Calculated properties

CrFeB8 in C2/m | PET-OMat-S (machine-learned potential) | lowest optical phonon at the zone centre (negative if imaginary) 233.3 cm⁻¹
beta-PbO2 in P42/mnm | WC | lowest optical phonon at the zone centre (negative if imaginary) -91.30 cm⁻¹
tetragonal Lu1 Ni1 Pt1 Si2 in I4mm, tetragonal | MACE-MPA-0 (machine-learned potential) | lowest optical phonon at the zone centre (negative if imaginary) 85.18 cm⁻¹
orthorhombic In1 Pd1 Sn1 in Amm2, orthorhombic | PET-OMat-S (machine-learned potential) | lowest optical phonon at the zone centre (negative if imaginary) 66.29 cm⁻¹
rhombohedral O6 Pb4 Pt1 in R-3c, rhombohedral | SevenNet-l3i5 (machine-learned potential) | lowest optical phonon at the zone centre (negative if imaginary) -70.55 cm⁻¹
tetragonal In1 N4 Sc2 Y1 in I-4m2, tetragonal | PBEsol | lowest optical phonon at the zone centre (negative if imaginary) 136.9 cm⁻¹
wurtzite HgSe in P63mc | LDA | lowest optical phonon at the zone centre (negative if imaginary) 28.69 cm⁻¹
ZrRu3C in Pm-3m | PET-OMat-S (machine-learned potential) | lowest optical phonon at the zone centre (negative if imaginary) 155.2 cm⁻¹
hexagonal ZnSe | PBEsol+D3 | lowest optical phonon at the zone centre (negative if imaginary) 43.92 cm⁻¹
Hf3 S5 Se1, atomically thin sheet | PET-OMAD-S+D3(BJ) (machine-learned potential) | lowest optical phonon at the zone centre (negative if imaginary) 47.85 cm⁻¹
PbSb2O6-type SrSb2O6 in P-31m, trigonal, +3% biaxial strain parallel to (0001) | PBE | lowest optical phonon at the zone centre (negative if imaginary) 112.6 cm⁻¹ | mean electronic relative permittivity 3.620
smithsonite (ZnCO3) in R-3c | PBE | lowest optical phonon at the zone centre (negative if imaginary) 139.0 cm⁻¹